Calculated properties

monoclinic Al3AsTe3 (space group Cm), (0 0 1) slab
functional: HSE06, with the vacuum from r2SCAN+rVV10
HSE06 ionization potential: 5.28 eV
electron affinity χ of the lowest-energy surface calculated with HSE06: 4.10 eV